hydrogen-terminated Si(001)-2×1 surface with SB steps in the rebonded configuration, reaction SiCl2(g) + H* → SiHCl2* (insertion in a surface bond) at a surface Si atom that is rebonded to a step, periodic surface cell, 4.73 nm² | r2SCAN+rVV10 | transition-state interatomic distance of the Si–Si bond made in the reaction 2.34 Å | d(Si–H) at the TS (bond formed) 1.67 Å | TS bond length of the Si–H bond that is cleaved 1.79 Å | lower bound on the imaginary mode frequency at the first-order saddle point 275 cm⁻¹